Compound & System & Method & Remark & Quadrupolar coupling C_Q(²H) [MHz] & EFG asymmetry parameter η \\
\hline
amorphous Ga-Zn oxide (Ga:Zn = 1:1) & H atom (neighbours Ga at 1.65 Å (which has 3 O), Zn at 1.84 Å (3 O); nearest O at 2.63 and 2.71 Å) at an O vacancy holding one H (charge -1; as H on metal; the missing O was bonded to 2 Ga and 2 Zn; nearest metals Ga at 1.7 Å, Zn at 2.1 Å, Ga at 2.3 Å, Zn at 2.4 Å and Zn at 2.8 Å) & DFT-r2SCAN & such values missed their lab check, which had only other elements; a learned potential made the glass; it may ionize in a larger cell; metals trap two of the electrons & 0.064 & 0.31 \\
amorphous indium zinc oxide with an atomic In:Zn ratio of 5:1 & H atom (of a hydroxyl; nearest O at 0.988 and 2.61 Å; its O has Zn at 2.02 Å (which has 4 O), In at 2.19 Å (5 O), In at 2.35 Å (6 O); H at 1.46 Å) at two interstitial H from a split H2 (charge 0; as one H on metal and a hydroxyl; the metals nearest to either H are In at 1.8 Å, Zn at 2.3 Å, In at 2.6 Å, In at 2.8 Å and In at 3.2 Å) & LAK on r2SCAN geometries & such values missed their lab check, which had only other elements; a learned potential made the glass & 0.225 & 0.04 \\
amorphous In-Ga oxide (In:Ga = 2:1) & H atom (of a hydroxyl; nearest O at 0.992 and 1.80 Å; its O has In at 2.09 Å (which has 5 O), In at 2.14 Å (6 O), In at 2.55 Å (6 O)) at interstitial H (charge +1; as a hydroxyl; nearest metals In at 2.5 Å, In at 2.5 Å, In at 2.8 Å, In at 3.0 Å and In at 3.1 Å) & LAK on r2SCAN geometries & such values missed their lab check, which had only other elements; a learned potential made the glass & 0.215 & 0.08 \\
a-In–Ga–Zn–O with cation ratio In:Ga:Zn = 3:2:1 & H atom (of a hydroxyl; nearest O at 0.973 and 2.23 Å; its O has Ga at 1.93 Å (which has 4 O), In at 2.33 Å (6 O), In at 2.60 Å (6 O)) at interstitial H (charge +1; as a hydroxyl; nearest metals Ga at 2.4 Å, Zn at 2.7 Å, In at 2.7 Å, Ga at 2.8 Å and In at 3.2 Å) & DFT-r2SCAN & such values missed their lab check, which had only other elements; a learned potential made the glass & 0.278 & 0.04 \\
a-In–Ga–Zn–O with cation ratio In:Ga:Zn = 3:1:1 & H atom (neighbours Zn at 1.61 Å (which has 3 O), In at 1.86 Å (4 O); nearest O at 2.13 and 2.73 Å) at interstitial H (charge -1; as H on metal; nearest metals Zn at 1.6 Å, In at 1.9 Å, In at 3.0 Å, In at 3.4 Å and In at 3.5 Å) & LAK on r2SCAN geometries & such values missed their lab check, which had only other elements; a learned potential made the glass; usually not the lowest form at this charge & 0.074 & 0.37 \\
amorphous InGaZnO$_{4}$ cooled from the melt at 3 K/ps & H atom (of a hydroxyl; nearest O at 0.972 and 2.20 Å; its O has Ga at 1.94 Å (which has 5 O), In at 2.29 Å (6 O), In at 2.62 Å (6 O)) at interstitial H (charge +1; as a hydroxyl; nearest metals Ga at 2.5 Å, In at 2.7 Å, Ga at 2.9 Å, In at 3.1 Å and Zn at 3.1 Å) & LAK on r2SCAN geometries & such values missed their lab check, which had only other elements; a learned potential made the glass & 0.282 & 0.07 \\
a-In–Ga–Zn–O with cation ratio In:Ga:Zn = 2:1:2 & H atom (of a hydroxyl; nearest O at 0.968 and 2.09 Å; its O has Zn at 2.03 Å (which has 5 O), Zn at 2.20 Å (4 O), In at 2.28 Å (5 O)) at interstitial H (charge +1; as a hydroxyl; nearest metals Zn at 2.5 Å, Zn at 2.6 Å, In at 2.8 Å, In at 2.8 Å and In at 3.2 Å) & HSE06 on r2SCAN geometries & such values missed their lab check, which had only other elements; a learned potential made the glass; includes a lasting rearrangement of the glass & 0.294 & 0.01 \\
a-In–Ga–Zn–O with cation ratio In:Ga:Zn = 1:3:6 & H atom (of a hydroxyl; nearest O at 1.005 and 1.66 Å; its O has Zn at 2.05 Å (which has 4 O), Zn at 2.06 Å (4 O), Zn at 2.09 Å (4 O)) at interstitial H (charge +1; as a hydroxyl; nearest metals Zn at 2.3 Å, Zn at 2.4 Å, Zn at 2.8 Å, Zn at 2.9 Å and In at 2.9 Å) & LAK on r2SCAN geometries & such values missed their lab check, which had only other elements; a learned potential made the glass & 0.183 & 0.11 \\